Simulation summary

F-43m ZnTe(110) deposited on P-4m2 InGaSb2(100) [zincblende (110)], lattice match 3 by r2SCAN+rVV10 -> work of separation W_sep 0.47 J/m^2, d_min across the interface 2.41 Å, interface dipole 0.01 eV
Fm-3m PbS(100) on Fm-3m CrN(100) by r2SCAN+rVV10 -> ideal work of separation 1.01 J/m^2, minimum atom–atom distance between film and substrate 2.70 Å, interface dipole -0.61 eV
Ni(111)–baddeleyite-structured ZrO2(−111) interface by r2SCAN+rVV10 (remark: this method failed a lab check: a work of adhesion's change between two substrates) -> ideal work of separation 1.50 J/m^2, W_adh (upper limit 2 × metal surface energy) 1.50 J/m^2, contact angle 113 degrees [experiment: Ni on ZrO2: work of adhesion 0.9 J/m² (liquid metal)]
P4mm PbTiO3(100) on P-4m2 CdZnTe2(001) [zincblende (100)] by r2SCAN+rVV10 -> ideal work of separation 0.63 J/m^2, minimum atom–atom distance between film and substrate 1.99 Å, interface dipole -0.92 eV